Simulation summary

* Ir3WO8 (space group Immm): DFT (r2SCAN) magnetic moment 0.10 μ_B/atom
* TiGeO4 (space group Cmmm), on the lattice of SnGeO4: PBEsol0 calculated E_g (direct) 3.065 eV
* IrCe2Ge (space group P2_1/m), fixed La2IrGe cell: DFT (PBEsol) avg. NN distance r_NN 2.851 Å, average nearest-neighbor distance at the 7-coordinate Ce site 3.118 Å
* PtTi2SiGe (space group I4/m): PET-OMat-S (machine-learned potential) volume per atom 15.5 Å³ per atom
* MoW2Si2 (space group P4/mbm): hybrid DFT (HSE06) ΔH_f -0.05 eV/atom
* SnIn2P (space group P6_3/mmc): hybrid DFT (HSE06) K_0 54 GPa
* Cu2NiBa (space group R3m): DFT (PBEsol) volume per atom 19.9 Å³ per atom
* Ga4P3As (space group R3m): hybrid DFT (HSE06) calculated energy gap 2.05 eV [expt.: GaP0.75As0.25 (alloy, F-43m): band gap = 2.12 eV (300 K, indirect, single-crystal epitaxial film, optical measurement)]
* Al3SbAs2 (space group P-3m1), P3m1 order with 17% unlike pairs: DFT (PBEsol) mean density of states in a window of roughly ±0.4 eV centred on E_F 0.330 states/eV per atom, ΔE relative to the P-3m1 ordered structure (33% unlike pairs) 8.026 meV per atom
* Ni2IrTiGe2 (space group P4mm): PET-OMat-S (machine-learned potential) isotropic shear modulus μ (Hill approximation) 49.91 GPa, VRH Young's modulus 136.9 GPa, C11 215.2 GPa, C12 148.8 GPa, C13 152.6 GPa, C33 284.8 GPa
* Cd2Cu2Ba2Te5 (space group C2/m): DFT (r2SCAN) ΔH_f -0.94 eV/atom
* PdCaP (space group P6_3/mmc): hybrid DFT (HSE06) mean density of states in a window of roughly ±0.2 eV centred on E_F 0.400 states/eV per atom
* Ag2Pt5Zr (space group I4/mmm): DFT (PBEsol) mean density of states in a window of roughly ±0.2 eV centred on E_F 0.625 states/eV per atom
* Ti2InN (space group P63/mmc), +3% biaxial strain in the (0001) plane: DFT (r2SCAN) cell length a 3.165 Å, c 13.71 Å, D_calc 6.269 g/cm³, avg. NN distance r_NN 2.332 Å, distance from titanium to the closest atom in its first coordination shell 2.112 Å, longest center-to-vertex distance in the Ti coordination polyhedron 2.112 Å [expt.: unstrained Ti2InN (P63/mmc): density = 6.54 g/cm³ (theoretical density from lattice parameters); unstrained Ti2InN (hexagonal, P63/mmc): a = 3.07, c = 13.97 Å]
* PuNTe (space group P4/nmm): r²SCAN+D3(BJ) mean density of states in a window of roughly ±0.2 eV centred on E_F 0.606 states/eV per atom, degree of spin polarisation around E_F 40.32 %, largest on-site spin moment 3.543 Bohr magnetons
* Ti2HfBa3O9 (space group Amm2): DFT (PBEsol) calculated energy gap 2.55 eV
* ZnMg3N2O (space group P4/mmm): AFQMC cohesive energy 3.883 eV/atom
* ZnAu5P (space group P4/mmm): DFT (PBEsol) D_calc 15.12 g/cm³, avg. NN distance r_NN 2.652 Å, cell length a 4.118 Å, c 7.000 Å, average nearest-neighbor distance at the 12-coordinate Zn site 2.859 Å
* NbRu4Al3 (space group Cmmm), -0.8% biaxial strain in the (100) plane: HISS mean density of states in a window of roughly ±0.2 eV centred on E_F 0.206 states/eV per atom
* PdW4 (space group Fmmm): DFT (r2SCAN) mean density of states in a window of roughly ±0.2 eV centred on E_F 0.539 states/eV per atom
* rhombohedral NiLaO3, uniaxial ε_[1-100] = +2.4%, ε_⊥ = 0: hybrid DFT (HSE06) mean density of states in a window of roughly ±0.2 eV centred on E_F 0.229 states/eV per atom, E_strain 4.730 meV per atom, applied uniaxial stress (σ > 0 for tension) 6.166 GPa
* AlGaPAs (space group Pmm2), (001) biaxial strain, ε = -1%: DFT (PBEsol) lowest zone-center optical phonon frequency (negative if imaginary) 91.45 1/cm, average ε_∞ 10.32, orientationally averaged refractive index in the long-wavelength limit 3.213
* CeNa2N2 (space group P-3m1): r²SCANh calculated E_g (direct) 2.618 eV
* Hf2FeSi2 (space group Immm): SevenNet-0 (machine-learned potential) K_0 167 GPa